DFT results

compound, symmetry, method, result
AlTi3Zr2, P-62c, r2SCAN meta-GGA, states at the Fermi level per eV per atom of its element (Zr 4d) 0.86; states at the Fermi level per eV per atom of its element (Ti 3d) 1.12; states at the Fermi level per eV per atom of its element (Al 3p) 0.39
Ca2CuGe4Zn3, P-4m2, r2SCAN meta-GGA, states at the Fermi level per eV per atom of its element (Ca 3d) 0.20; states at the Fermi level per eV per atom of its element (Cu 3d) 0.13; states at the Fermi level per eV per atom of its element (Zn 3d) 0.014; states at the Fermi level per eV per atom of its element (Ge 4s) 0.042; states at the Fermi level per eV per atom of its element (Ge 4p) 0.36
Ag2Au6Zn3, C2/m, r2SCAN meta-GGA, states at the Fermi level per eV per atom of its element (Ag 4d) 0.043; states at the Fermi level per eV per atom of its element (Au 5d) 0.059; states at the Fermi level per eV per atom of its element (Zn 3d) 0.005
Mg2Ni7, C2/m, r2SCAN meta-GGA, states at the Fermi level per eV per atom of its element (Ni 3d) 0.86
InMg2Ni2, Immm, r2SCAN meta-GGA, states at the Fermi level per eV per atom of its element (Ni 3d) 0.48; states at the Fermi level per eV per atom of its element (In 5s) 0.068; states at the Fermi level per eV per atom of its element (In 5p) 0.55
CoGa6Y, P4/mmm, r2SCAN meta-GGA, states at the Fermi level per eV per atom of its element (Y 4d) 0.40; states at the Fermi level per eV per atom of its element (Co 3d) 0.62; states at the Fermi level per eV per atom of its element (Ga 4s) 0.027; states at the Fermi level per eV per atom of its element (Ga 4p) 0.22
Hf2IrNi2, P4/mbm, r2SCAN meta-GGA, states at the Fermi level per eV per atom of its element (Hf 5d) 1.03; states at the Fermi level per eV per atom of its element (Ni 3d) 0.51; states at the Fermi level per eV per atom of its element (Ir 5d) 0.45
BaGaIn, P4/nmm, r2SCAN meta-GGA, states at the Fermi level per eV per atom of its element (Ba 5d) 0.13; states at the Fermi level per eV per atom of its element (In 5s) 0.033; states at the Fermi level per eV per atom of its element (In 5p) 0.096; states at the Fermi level per eV per atom of its element (Ga 4s) 0.009; states at the Fermi level per eV per atom of its element (Ga 4p) 0.15
MgHfZr2, P4/mmm, r2SCAN meta-GGA, states at the Fermi level per eV per atom of its element (Hf 5d) 0.43; states at the Fermi level per eV per atom of its element (Zr 4d) 1.24
1T-Te2Ti, -, r2SCAN+rVV10, states at the Fermi level per eV per atom of its element (Ti 3d) 0.88; states at the Fermi level per eV per atom of its element (Te 5s) 0.007; states at the Fermi level per eV per atom of its element (Te 5p) 0.15
Sr2NiPtIn4, Amm2, r2SCAN meta-GGA, states at the Fermi level per eV per atom of its element (Sr 4d) 0.34; states at the Fermi level per eV per atom of its element (Ni 3d) 0.42; states at the Fermi level per eV per atom of its element (Pt 5d) 0.19; states at the Fermi level per eV per atom of its element (In 5s) 0.049; states at the Fermi level per eV per atom of its element (In 5p) 0.40
Ca2HfO6Rh, P2_1/c, r2SCAN meta-GGA, states at the Fermi level per eV per atom of its element (Ca 3d) 0.018; states at the Fermi level per eV per atom of its element (Rh 4d) 0.94; states at the Fermi level per eV per atom of its element (Hf 5d) 0.014; states at the Fermi level per eV per atom of its element (O 2p) 0.11
Cl8CoCsFe2, P-1, r2SCAN+U+rVV10, states at the Fermi level per eV per atom of its element (Co 3d) 0.034; states at the Fermi level per eV per atom of its element (Fe 3d) 2.96; states at the Fermi level per eV per atom of its element (Cl 3p) 0.20
Mg3Ir2PtIn3, P-62m, r2SCAN meta-GGA, states at the Fermi level per eV per atom of its element (Ir 5d) 0.55; states at the Fermi level per eV per atom of its element (Pt 5d) 0.16; states at the Fermi level per eV per atom of its element (In 5s) 0.096; states at the Fermi level per eV per atom of its element (In 5p) 0.46
Ba3PdSr, Pm-3m, r2SCAN meta-GGA, states at the Fermi level per eV per atom of its element (Ba 5d) 0.72; states at the Fermi level per eV per atom of its element (Sr 4d) 0.81; states at the Fermi level per eV per atom of its element (Pd 4d) 0.035
B4MoSc, Immm, r2SCAN meta-GGA, states at the Fermi level per eV per atom of its element (Sc 3d) 0.21; states at the Fermi level per eV per atom of its element (Mo 4d) 1.16; states at the Fermi level per eV per atom of its element (B 2p) 0.11
MnNbTa2, P4/mmm, r2SCAN meta-GGA, states at the Fermi level per eV per atom of its element (Ta 5d) 0.49; states at the Fermi level per eV per atom of its element (Nb 4d) 0.71; states at the Fermi level per eV per atom of its element (Mn 3d) 0.46
Nb6SnV, Pm-3, r2SCAN meta-GGA, states at the Fermi level per eV per atom of its element (Nb 4d) 0.68; states at the Fermi level per eV per atom of its element (V 3d) 0.62; states at the Fermi level per eV per atom of its element (Sn 5s) 0.013; states at the Fermi level per eV per atom of its element (Sn 5p) 0.069
Bi2PZr6, P-62m, r2SCAN meta-GGA, states at the Fermi level per eV per atom of its element (Zr 4d) 0.93; states at the Fermi level per eV per atom of its element (Bi 6s) 0.016; states at the Fermi level per eV per atom of its element (Bi 6p) 0.12; states at the Fermi level per eV per atom of its element (P 3p) 0.12
Fr2S6U3, C2/m, r2SCAN+rVV10, states at the Fermi level per eV per atom of its element (U 6d) 0.14; states at the Fermi level per eV per atom of its element (U 5f) 0.96; states at the Fermi level per eV per atom of its element (S 3p) 0.053
CdBiSb, P3m1, r2SCAN+rVV10, states at the Fermi level per eV per atom of its element (Cd 4d) 0.007; states at the Fermi level per eV per atom of its element (Bi 6s) 0.032; states at the Fermi level per eV per atom of its element (Bi 6p) 0.46; states at the Fermi level per eV per atom of its element (Sb 5s) 0.043; states at the Fermi level per eV per atom of its element (Sb 5p) 0.47
AuBa2Sn, P2_1/m, r2SCAN meta-GGA, states at the Fermi level per eV per atom of its element (Ba 5d) 0.58; states at the Fermi level per eV per atom of its element (Au 5d) 0.066; states at the Fermi level per eV per atom of its element (Sn 5s) 0.025; states at the Fermi level per eV per atom of its element (Sn 5p) 0.72
Co5Fe3, C2, r2SCAN meta-GGA, states at the Fermi level per eV per atom of its element (Fe 3d) 0.37; states at the Fermi level per eV per atom of its element (Co 3d) 0.53
Ir3La3O11, Pn-3, r2SCAN meta-GGA, states at the Fermi level per eV per atom of its element (La 5d) 0.023; states at the Fermi level per eV per atom of its element (La 4f) 0.012; states at the Fermi level per eV per atom of its element (Ir 5d) 0.75; states at the Fermi level per eV per atom of its element (O 2p) 0.14
Ga12PdPr2, P4/nbm, r2SCAN meta-GGA, states at the Fermi level per eV per atom of its element (Pr 5d) 0.37; states at the Fermi level per eV per atom of its element (Pd 4d) 0.12; states at the Fermi level per eV per atom of its element (Ga 4s) 0.058; states at the Fermi level per eV per atom of its element (Ga 4p) 0.17
Bi2Pd9Sn, P4/mmm, r2SCAN meta-GGA, states at the Fermi level per eV per atom of its element (Pd 4d) 0.41; states at the Fermi level per eV per atom of its element (Sn 5s) 0.033; states at the Fermi level per eV per atom of its element (Sn 5p) 0.36; states at the Fermi level per eV per atom of its element (Bi 6s) 0.044; states at the Fermi level per eV per atom of its element (Bi 6p) 0.90
Yb3Cu4Si4, Immm, r2SCAN meta-GGA, states at the Fermi level per eV per atom of its element (Yb 5d) 0.41; states at the Fermi level per eV per atom of its element (Yb 4f) 3.45; states at the Fermi level per eV per atom of its element (Cu 3d) 0.15; states at the Fermi level per eV per atom of its element (Si 3p) 0.40
IrTa3, Pm-3n, r2SCAN meta-GGA, states at the Fermi level per eV per atom of its element (Ta 5d) 0.28; states at the Fermi level per eV per atom of its element (Ir 5d) 0.20
Al2Ir2MnNiV2, P-4m2, r2SCAN meta-GGA, states at the Fermi level per eV per atom of its element (V 3d) 0.97; states at the Fermi level per eV per atom of its element (Mn 3d) 0.95; states at the Fermi level per eV per atom of its element (Ni 3d) 0.56; states at the Fermi level per eV per atom of its element (Ir 5d) 0.45; states at the Fermi level per eV per atom of its element (Al 3p) 0.20
CaNb2Rh3, P4/mmm, r2SCAN meta-GGA, states at the Fermi level per eV per atom of its element (Ca 3d) 0.31; states at the Fermi level per eV per atom of its element (Nb 4d) 1.74; states at the Fermi level per eV per atom of its element (Rh 4d) 0.73
Al4Ga3La2Zn, P-4m2, r2SCAN meta-GGA, states at the Fermi level per eV per atom of its element (La 5d) 0.66; states at the Fermi level per eV per atom of its element (La 4f) 0.16; states at the Fermi level per eV per atom of its element (Zn 3d) 0.015; states at the Fermi level per eV per atom of its element (Ga 4s) 0.064; states at the Fermi level per eV per atom of its element (Ga 4p) 0.19; states at the Fermi level per eV per atom of its element (Al 3p) 0.22
ordered Sr0.05Ca0.95, P4/mmm, r2SCAN meta-GGA, states at the Fermi level per eV per atom of its element (Sr 4d) 1.30; states at the Fermi level per eV per atom of its element (Ca 3d) 0.87